First-principles data

compound, case, method, remark, result
aminated monoclinic HfO₂(001) with 3.8 × 10¹⁴ cm⁻² bridging NH₂ and 3.8 × 10¹⁴ cm⁻² bridging OH, "surface Hf atom (bonded to 5 O and N, and to Cl of the adsorbate; 1.2 Å below the adsorbate-free surface's top heavy atom) beside reacted HCl (split into Cl (on Hf) and H (on O)), adsorbed at a surface density of 0.95 × 10¹⁴ per cm²", r2SCAN+rVV10, "the surface is metastable, as it has a lower form; other products may be lower", shortest bond length Hf-O 2.06 Å; longest bond length Hf-O 2.24 Å; bond length Hf-N 2.22 Å; bond length Hf-Cl (to the adsorbate) 2.61 Å
Cl_O in amorphous Ga-Zn oxide (Ga:Zn = 1:2), -, r²SCAN, "a learned potential made the glass; not checked against measurements; some of its traps are shallow in r2SCAN, and may ionise in a larger cell", standard deviation over sites of the transition level (+1/-1) 0.23 eV